First-principles data

CuNbO3 in P-1, (010) surface, 13.5 Å film by HISS → calculated Eg 2.79 eV [lab value: bulk CuNbO3 (phase not stated): band gap = 2.0 eV (approximate)]
VMnRuZn intermetallic in F-43m, cubic, (1 1 0) surface, 6.2 Å film by PBEsol (remark: doubtful) → calculated Eg 0.00 eV
cesium platinum oxide (Cs4PtO4) in I4/m, tetragonal by TM → calculated Eg 0.00 eV
Ca2Pt2Pd2P3 in I-4m2, (100) surface, 8.2 Å film by HSE06 → calculated Eg 0.00 eV
Ti2CrIr intermetallic in Fm-3m, cubic, (1 1 0) surface, 4.3 Å film by HSE06 → calculated Eg 0.00 eV
Tl2GeF6 in P-3m1, trigonal by HSE12 → calculated Eg 6.31 eV
copper nickel oxide (Cu3NiO4) in Fmmm, orthorhombic by HSE06 (remark: doubtful) → calculated Eg 2.12 eV
Zr2NiZn3 intermetallic in P6_3/mmc, hexagonal by HISS → calculated Eg 0.00 eV